Simulation summary

crystal, system, theory, remark, passivation energy with respect to molecular H₂ for E_F at midgap of amorphous In₃GaZn₂O₈ (exothermic < 0) [eV]
defect complex of an oxygen vacancy and an added hydrogen atom near the a-HfO₂/a-In₃GaZn₂O₈ heterointerface, 2.9 Å into the amorphous In3GaZn2O8 from interface 1, HISS, one site in one model; includes a wider rearrangement of the stack; a lower structure may be missing; the passivant doesn't stay bonded at the defect; its depth differs with its charge; not checked against measurements, -1.57